[PBEsol] SrLaPSe (R3m) (remark: without LO-TO splitting): highest Γ-point phonon frequency = 241 cm⁻¹
[HISS] ZrCuAl2 (P4/mmm): elastic stiffness constant C13 = 72.74 GPa, elastic stiffness constant C33 = 201.0 GPa, elastic stiffness constant C44 = 100.5 GPa, Poisson's ratio from the Hill-averaged bulk and shear moduli = 0.219, longitudinal sound velocity vl (polycrystalline) = 6.510 km/s, S-wave velocity of the polycrystalline material = 3.906 km/s